Zn2Pr [No. 74]
functional: r²SCAN
zz component of the Zn electric-field-gradient tensor in its principal axis system: 2.48 ×10²¹ V/m²
Zn quadrupolar asymmetry parameter η_Q: 0.28
modulus of the zinc nuclear quadrupole coupling e²Qq/h: 7.31 MHz
highest nuclear quadrupole resonance frequency of zinc: 2.16 MHz

Co9WNb2 [No. 123]
functional: r²SCAN
Fermi-level density of states: 0.45 per eV per atom

CuSrAs [No. 109]
functional: r²SCAN
average Bader charge of Sr: 1.41 e
average Bader charge of Cu: -0.14 e
average Bader charge of As: -1.28 e

CaYRu2Si4 [Pm]
functional: r²SCAN
C44: 69.3 GPa
C55: 47.7 GPa
C66: 72.9 GPa
C15: -6.8 GPa
C25: 16.4 GPa
C35: -14.4 GPa